DFT results

At the a learned potential (on structures that it relaxed and DFT didn't) level, Sm2Ge2O7 (Fd-3m) (ion: H, by: interstitial, directions: 3) shows a MLFF-predicted migration energy E_m for 3D diffusion of H_i of 0.88 eV.